DFT results

According to DFT-r2SCAN, a self-supporting film (orientation (110), thickness 1.9 nm) of ruthenium aluminide (Pm3̄m) (9 atomic layers, with 7.9 F atoms/nm² adsorbed in an ordered layer on the top face, 300 K, current along [1-10]) (remark: not checked against measurements) has a ballistic conductance per unit width at E − EF = -0.2 eV of 22.9 G₀/nm, a ballistic conductance per unit width at E − EF = -0.1 eV of 21.3 G₀/nm, a ballistic conductance per unit width at E − EF = +0.1 eV of 18.3 G₀/nm and a ballistic conductance per unit width at E − EF = +0.2 eV of 16.0 G₀/nm.
According to rev-vdW-DF2//PBE0-D3(BJ), the gas-phase reaction SiI3OCH3 → SiHI3 + HCHO (remark: not checked against measurements) has a reaction enthalpy ΔrH at T = 298 K of 182.0 kJ mol⁻¹.
According to RPBE//rev-vdW-DF2, the reaction Al(CH3)F2* → AlF2* + CH3* on Al/Ir-terminated IrAl(110) (remark: an earlier saddle may be higher; only an estimate, as no saddle converged) has a forward activation barrier from the adsorbed reactant of 0.32 eV and a TS energy vs. gas-phase reactant of -0.98 eV.
At the CCSD(T)//ωB97X-D3(BJ) level, the gas-phase electron-impact dissociative ionization e + CHF₂CN → CF₂CN⁺ + H + 2e (parent molecule: difluoroacetonitrile) shows a thermochemical threshold Eth(0 K) of 13.62 eV.